Neutral antisite Hf on the Mg sublattice (Hf(Mg)) in HfSc₂Mg in No. 123 (supercell of 48 atoms) was studied in r2SCAN+rVV10+SOC, where its electronic DOS in a window of about ±0.4 eV centered on the Fermi energy equals 1.035 states/eV per atom.